{"formula": "tetragonal YScAl₂", "sg": "#123", "xc": "r2SCAN", "average volume per atom [Å3/atom]": 21}
{"formula": "MgV3O(PO4)3", "sg": "P21", "xc": "r2SCAN+U", "average volume per atom [Å3/atom]": 12}
{"formula": "AlSnS2", "sg": "C2/c", "xc": "r2SCAN+rVV10", "average volume per atom [Å3/atom]": 24}
{"formula": "rhombohedral ordered Ba₀.₆Sr₀.₄", "sg": "#166", "xc": "r2SCAN", "average volume per atom [Å3/atom]": 64}